Computed values

At the rev-vdW-DF2 level, the band of the umbrella of CH3 bonded to Si (3 modes per cell) at the reacting site after the step Si-H* + SiMe3(NMe2) → Si-SiMe3* + HNMe2 on H–Si(111) (one Si–H bond per surface Si) (1.2 nm² surface cell) (remark: the product may have lower forms) shows an intensity-weighted centroid of the harmonic frequencies of 1228 cm-1.